Calculated properties

Formula, Symmetry, Functional, Result
K3Os(SO2)(CN)4·H2O, P-1, r²SCAN+rVV10, average atomic basin volume of sulfur from Bader analysis 9.4 Å^3
Rh2Cu2Zn3, "R-3m, #166", r²SCAN, plasma energy 5.14 eV; rms electron group velocity at EF 5.59 ×10⁵ m/s; ρλ 11.3 ×10⁻¹⁶ Ω m²; minimum plasma energy ħω_p 4.29 eV; largest intraband plasma frequency 5.51 eV; product of bulk resistivity and mean free path (ρ0λ) along the optimal axis 10.6 ×10⁻¹⁶ Ω m²